{"compound": "Ta2RuAl3", "space_group": "P63/mmc", "method": "HSE", "remark": "doubtful: it includes the strain energy of another functional's geometry", "formation energy [eV per atom]": -0.54}
{"compound": "GaAl3N3P", "space_group": "Amm2", "method": "HSE", "volume [Å³ per atom]": 12.7}